Calculated properties

formula  space group  method  result
COSc2  C2/c  r2SCAN  ε″ (interband, 0.5 eV) 6.4; ε″ (interband, 0.75 eV) 8.5; ε″ (interband, 1 eV) 9.9; ε″ (interband, 1.25 eV) 9.1; ε″ (interband, 1.5 eV) 8.3; ε″ (interband, 2 eV) 7.6
Cl7Mg2Rb3  I4/mmm  r2SCAN+rVV10  average Bader volume of Rb 27.4 Å^3; average Bader volume of Mg 5.4 Å^3; average Bader volume of Cl 31.7 Å^3
AuPt2Sr5  I4/mcm  r2SCAN  avg. Bader charge (Sr) 1.21 e; avg. Bader charge (Pt) -1.90 e; avg. Bader charge (Au) -2.18 e
SrBON  P21/c  r2SCAN shifted to the HSE06 gap  direct absorption onset at α = 1 μm⁻¹ 5.20 eV; calculated optical absorption onset relative to E_g 0.43 eV; direct absorption onset at α = 10 μm⁻¹ 5.53 eV; α_dir(589 nm) 0.00 per μm; limiting efficiency of a 0.5-micrometre-thick solar cell based on the direct absorption spectrum 0.0 %
MnO5Se2  Pbcn  r2SCAN+U  maximum spin moment within an atomic sphere 4.27 μB; average spin splitting within 1 eV below the valence band maximum 0.058 eV; mean spin-splitting energy over the first 1 eV of the unoccupied bands 0.039 eV; altermagnetic stabilisation energy, min E_other − min E_AM 0.5 meV per magnetic atom
PtAu  Cmmm  r2SCAN  Re(ε) at 633 nm -14; dielectric loss factor ε″ at 633 nm wavelength 17
CaGe2O6Sn  C2/c  HSE06  calculated smallest direct gap 2.72 eV; calculated energy gap including spin-orbit interaction 2.57 eV; calculated SOC-corrected minimum direct gap 2.72 eV
Br4Os  Pbca  r2SCAN+rVV10  formation energy -0.2 eV/atom